DFT results

Compound	System	Theory	Remark	0 K thermochemical threshold energy [eV]
the gas-phase dissociative electron attachment e⁻ + TeOBr2 → TeBr2 + O⁻	-	PBE0-D3(BJ)//ωB97X-D3(BJ)	not checked against measurements	2.13
gas-phase negative-ion formation process MoH + e⁻ → H + Mo⁻	-	r²SCAN-D4//ωB97X-D3(BJ)	not checked against measurements	1.98
electron ionization of gaseous Se(OH)2 with neutral loss of Se(OH) to leave OH⁺ and 2 free electrons	-	PBE0-D3(BJ)//ωB97X-D3(BJ)	not checked against measurements	15.76
the gas-phase dissociative electron attachment e⁻ + c-C5H10 → C5H9 (SMILES [CH]1CCCC1) + H⁻	parent molecule: cyclopentane	B2GP-PLYP-D3(BJ)//ωB97X-D3(BJ)	not checked against measurements	3.47
electron ionization of gaseous RuF3(NH2) with neutral loss of RuF3 to leave NH2⁺ and 2 free electrons	-	r²SCAN-D4//ωB97X-D3(BJ)	not checked against measurements; a ground state's spin is unsure	13.83
gas-phase dissociative ionization e⁻ + SiF3(NEt2) → SiF3⁺ + NEt2 + 2 e⁻	-	r²SCAN-D4//ωB97X-D3(BJ)	not checked against measurements	13.39
the gas-phase dissociative ionization e⁻ + Me2SO → CH3S(O)CH2 + H⁺ + 2 e⁻	parent molecule: dimethyl sulfoxide	ωB97M-V//ωB97X-D3(BJ)	not checked against measurements	17.78
gas-phase dissociative ionization e⁻ + Mo(MeCp)(CO)(NO) → Mo(MeCp)(CO) + NO⁺ + 2 e⁻	-	PBE0-D3(BJ)//ωB97X-D3(BJ)	not checked against measurements; a ground state's spin is unsure	12.92
capture of a free electron by vapor-phase InF2(OH) with dissociation to InF2⁻ + OH	-	ωB97M-V//ωB97X-D3(BJ)	not checked against measurements	0.23
dissociative electron ionisation of an isolated Ti(NH2)2 molecule into Ti(NH2)⁺, neutral NH2 and 2 outgoing electrons	-	CCSD(T)//ωB97X-D3(BJ)	not checked against measurements	10.49
gas-phase dissociative electron attachment e⁻ + SnMe3(Me-amd) → SnMe3⁻ + Me-amd	Me-amd: N,N'-dimethylacetamidinato	B2GP-PLYP-D3(BJ)//ωB97X-D3(BJ)	not checked against measurements	1.72
dissociative electron ionisation of an isolated GeCl2(NH2) molecule into GeCl2⁺, neutral NH2 and 2 outgoing electrons	-	ωB97M-V//ωB97X-D3(BJ)	not checked against measurements	11.70
dissociative electron ionisation of an isolated InH2(NH3) molecule into InH2⁺, neutral NH3 and 2 outgoing electrons	-	CCSD(T)//ωB97X-D3(BJ)	not checked against measurements	7.27
the gas-phase dissociative electron attachment e⁻ + Bi(NMe2) → Bi + NMe2⁻	-	ωB97M-V//ωB97X-D3(BJ)	not checked against measurements; a ground state's spin is unsure	1.09
gas-phase ion-pair formation e⁻ + ZrCl3(OPh) → ZrCl2(OPh)⁺ + Cl⁻ + e⁻	-	r²SCAN-D4//ωB97X-D3(BJ)	not checked against measurements	8.48
gas-phase dissociative electron attachment e⁻ + Ru(Me-amd)(CO) → Ru(CO) + Me-amd⁻	Me-amd: N,N'-dimethylacetamidinato	ωB97M-V//ωB97X-D3(BJ)	not checked against measurements	1.74